Calculations on a Ga atom (bonded to 5 O at 1.83 to 2.21 Å) in amorphous InGaZnO4 (cooled at 3 K/ps) (defect-free, quenched sample 1) with HSE06 on r²SCAN geometries (remark: such values missed their lab check; a learned potential made the glass) yield a ⁷¹Ga C_Q of -13.7 MHz.

Calculations on a Ga atom (bonded to 3 O and 1 H; to 4 O without the defect; 1.76 Å from the defect) at an O vacancy holding two H (charge +2; as one H on metal and a hydroxyl; the missing O was bonded to 2 Ga and 1 Zn; nearest metals Ga at 1.8 Å, Ga at 1.9 Å, Zn at 2.3 Å, Zn at 2.7 Å and Zn at 3.6 Å) in amorphous gallium-zinc oxide (1:2 Ga:Zn) with r2SCAN (remark: such values missed their lab check; a learned potential made the glass) yield a ⁷¹Ga C_Q of -32.9 MHz and an asymmetry parameter of the nuclear quadrupole interaction of 0.87.

With r2SCAN, we obtain for a Ga atom (neighbours O at 1.87, 1.89 and 1.90 Å; H at 1.55 Å; nearest metal In at 3.02 Å; 1.55 Å from the defect) at interstitial H (charge -1; as H on metal; nearest metals Ga at 1.5 Å, In at 3.0 Å, In at 3.0 Å, Ga at 3.1 Å and Ga at 3.2 Å) in amorphous In-Ga oxide (In:Ga = 1:2) (remark: such values missed their lab check; a learned potential made the glass; usually not the lowest form at this charge; the sign means little, as η is near 1) a ⁷¹Ga C_Q of 25.1 MHz and an asymmetry parameter of the nuclear quadrupole interaction of 0.93.

Calculations on a Ga atom (bonded to 4 O; 3.44 Å from the defect) at an O vacancy (charge +2; the missing O was bonded to 1 In and 3 Zn; nearest metals Zn at 2.0 Å, Zn at 2.3 Å, In at 2.4 Å, Zn at 2.6 Å and Zn at 3.3 Å) in amorphous In-Ga-Zn-O (In:Ga:Zn = 1:1:4) with HSE06 on r²SCAN geometries (remark: such values missed their lab check; a learned potential made the glass) yield a ⁷¹Ga C_Q of -13.4 MHz.

Calculations on a Ga atom (bonded to 6 O; 3.79 Å from the defect) at an O vacancy holding one H (charge -1; as H on metal; the missing O was bonded to 2 In and 1 Ga; nearest metals Ga at 1.8 Å, In at 2.2 Å, In at 2.2 Å, Ga at 3.4 Å and In at 3.5 Å) in amorphous In-Ga-Zn oxide (In:Ga:Zn = 2:3:1) with LAK on r²SCAN geometries (remark: such values missed their lab check; a learned potential made the glass; it may ionize in a larger cell; metals trap two of the electrons, and in HSE06 such forms are almost never as stable as charge +1; includes a lasting rearrangement of the glass) yield a ⁷¹Ga C_Q of 9.2 MHz.

Calculations on a Ga atom (bonded to 5 O at 1.84 to 2.00 Å) in amorphous indium-gallium oxide (2:1 In:Ga) (defect-free, quenched sample 2) with LAK on r²SCAN geometries (remark: such values missed their lab check; a learned potential made the glass) yield a ⁷¹Ga C_Q of 9.8 MHz.

With HSE06 on r²SCAN geometries, we obtain for a Ga atom (bonded to 5 O; 2.99 Å from the defect) at interstitial H (charge -1; as a hydroxyl; nearest metals Ga at 2.2 Å, Ga at 2.7 Å, Ga at 3.0 Å, Ga at 3.2 Å and Ga at 3.3 Å) in Ga2O3 in the amorphous phase (remark: such values missed their lab check; a learned potential made the glass; metals trap two of the electrons, and in HSE06 such forms are almost never as stable as charge +1; includes a lasting rearrangement of the glass) a ⁷¹Ga C_Q of -21.2 MHz.

Calculations on a Ga atom (bonded to 4 O; 3.79 Å from the defect) at an O vacancy holding one H (charge -1; as H on metal; the missing O was bonded to 3 Ga; nearest metals Ga at 1.4 Å, Zn at 2.0 Å, Ga at 2.3 Å, Zn at 3.0 Å and Ga at 3.2 Å) in amorphous In-Ga-Zn oxide (In:Ga:Zn = 1:2:1) with HSE06 on r²SCAN geometries (remark: such values missed their lab check; a learned potential made the glass; metals trap two of the electrons, and in HSE06 such forms are almost never as stable as charge +1; the sign means little, as η is near 1) yield a ⁷¹Ga C_Q of -10.7 MHz.